Simulation summary

rearranged form of bare monoclinic HfO2(001), then modified (O replaced by S: 0.9 per nm²), recoil ejection of HfS from the surface, kick along the outward normal to the group HfS as a whole with ligands that it shared with its neighbours, which has 5 Hf-O and 2 S-Hf bonds to the surface and whose Hf lies 0.88 Å below the highest atom, 1.06 nm² cell at 0 K, one trajectory after a recoil of 21.61 eV, the departing fragment being the kicked atoms with any ligands that hung on them, less any that have broken away
functional: r2SCAN molecular dynamics
M_frag (atomic spheres) at 13.28 fs: 0.00 Bohr magnetons
M_frag (atomic spheres) at 24.08 fs: 0.00 Bohr magnetons
M_frag (atomic spheres) at 37.79 fs: 0.00 Bohr magnetons
M_frag (atomic spheres) at 52.39 fs: 0.00 Bohr magnetons
M_frag (atomic spheres) at 68.07 fs: 0.00 Bohr magnetons
M_frag (atomic spheres) at 88.67 fs: 0.00 Bohr magnetons

initially adsorbate-free Mo(100) slab with N added at an areal density of 1.3 nm⁻², recoil ejection of MoN from the surface, MoN incl. shared ligands, outward surface-normal recoil of 8.047 eV (one trajectory), 9 Mo-Mo and 4 N-Mo surface bonds, Mo 0.60 Å below the top atom, 0.79 nm² cell, 0 K, fragment: kicked atoms plus attached ligands, detached ones removed
functional: r2SCAN molecular dynamics
M_frag (atomic spheres) at 190.84 fs: 4.54 Bohr magnetons
M_frag (atomic spheres) at 202.06 fs: 4.55 Bohr magnetons

initially adsorbate-free Al(111) slab with F added at an areal density of 14.5 nm⁻², recoil ejection of AlF from the surface, kick along the outward normal to the group AlF as a whole, which has 1 Al-Al and 4 Al-F bonds to the surface and whose Al lies 1.46 Å below the highest atom, 0.83 nm² cell at 0 K, one trajectory after a recoil of 8.315 eV, the departing fragment being the kicked atoms with any ligands that hung on them, less any that have broken away
functional: r2SCAN molecular dynamics
M_frag (atomic spheres) at 134.68 fs: 0.29 Bohr magnetons
M_frag (atomic spheres) at 170.64 fs: 0.27 Bohr magnetons
M_frag (atomic spheres) at 222.94 fs: 0.28 Bohr magnetons